Computed values

Q: What does r²SCAN give for Y3Mg3Ir2Pt [P-62m]?
A: The Fermi-level density of states is 0.59 per eV per atom.

Q: What does r²SCAN+rVV10 give for C13H9ClN2O4 [P-1]?
A: The electron effective mass mn* (density of states) is 9.0 m_e, the NC (300 K) is 6.8e+20 cm^-3, the energy separation to the next conduction band is 0.04 eV, the hole effective mass is 24 m_e, the mdh* is 11 m_e and the 300 K effective density of valence-band states NV is 9.6e+20 cm^-3.

Q: What does r²SCAN+U shifted to the HSE06 gap give for Co3Pa(BO3)4 [C2]?
A: The RI at 589 nm (almost normal to the bc plane) is 2.12, the b-axis refractive index at 589 nm is 2.27 and the 589 nm refractive index for polarization 3° off the c-axis is 2.69.

Q: What does r²SCAN+U give for KCu2UBr8 (potassium copper uranium bromide) [P-1, no. 2]?
A: The magnetic moment is 0.1 μB/atom.

Task: estimate the r²SCAN result for Ca5YAu6 [Immm].
Answer: spectral extent of optical hyperbolicity 0.00 eV and interband ε2 averaged over 800–2500 nm 12

Task: estimate the r²SCAN result for Mn7B3 (manganese boride) [P63mc, no. 186].
Answer: formation enthalpy -0.2 eV/atom

Task: estimate the r²SCAN result for TiAg3 [P4/nmm].
Answer: interband imaginary permittivity ε″ at 0.5 eV 57, interband imaginary permittivity ε″ at 0.75 eV 46, interband imaginary permittivity ε″ at 1 eV 53, interband imaginary permittivity ε″ at 1.25 eV 33, interband imaginary permittivity ε″ at 1.5 eV 26 and interband imaginary permittivity ε″ at 2 eV 19

Task: estimate the HSE06 result for Hf2ON2 [P1, no. 1].
Answer: calculated min. direct gap 3.15 eV, bandgap calculated with spin–orbit coupling (SOC) 3.08 eV and calculated lowest direct energy gap with spin–orbit effects 3.15 eV

Task: estimate the r²SCAN result for Sr2PtAmO6 [P21/c].
Answer: E_hull 0.0 meV atom⁻¹, cohesive energy (E_coh) 5.27 eV/atom, crystal density 8.45 g/cc and formation energy with SOC -2.468 eV/atom

Task: estimate the r²SCAN result for the Sc-Pd-Zn compound Sc6Pd5Zn [Cmmm, no. 65].
Answer: bare conduction-electron plasma energy Ep 5.32 eV, minimum unscreened plasma energy over polarizations 5.10 eV, lowest plasmon energy 11.28 eV, localized surface plasmon resonance quality factor −ε1/ε2 at 633 nm 0.76, αs (opaque sample) 38 % and luminous transmittance of a 10 nm thick film 57 %

Task: estimate the r²SCAN+rVV10 result for C17H14ClIO2S [P-1].
Answer: volume per atom 11 Å³/atom

Q: What does r²SCAN give for the Sc-Zn-Al compound Sc4Zn2Al5 [P2/m, no. 10]?
A: The L* value is 77, the CIELAB red-green coordinate a* is 2, the color parameter b* is -1 and the CIELAB chroma C* is 2.